| Compound | Space group | Case | Functional | Remark | Maximum zone-center phonon frequency (no LO-TO splitting) [cm^-1] |
|---|---|---|---|---|---|
| Ag2ZnGeS2Se2 | Fmm2 | - | PET-OMat-S (machine-learned potential) | without LO-TO splitting | 321 |
| Sn3Ge2 | No. 44 | pressurized to 2 GPa | GGA-PBEsol | without LO-TO splitting | 235 |